DFT results

We ran HSE06 ΔSCF on r2SCAN geometries on the K_i-Sn_Si complex in low quartz (SiO2) (charge +1, atom: Sn with 4 O at 1.90 to 1.94 Å, part of the defect) (remark: such values missed their lab check, which had only other elements) and found that its core-level Sn 3d binding-energy shift (relative to Sn on Si's site at charge 0) is 1.07 eV.

When aqueous-phase Si–H bond breaking induced by F⁻ in the Si(SiH3)3–H cluster representing Si (2 further explicit waters, etchant at 1 mol/L, associative path) is calculated with ωB97M-V/C-PCM//B3LYP-D4 (remark: this method missed its lab check), the Gibbs energy barrier at 25 °C (largest rise from the reactants or any minimum reached first) is 109.5 kJ/mol and the log10 of the Eyring rate per bond in s⁻¹ (25 °C, 1 mol/L of etchant) is -6.4.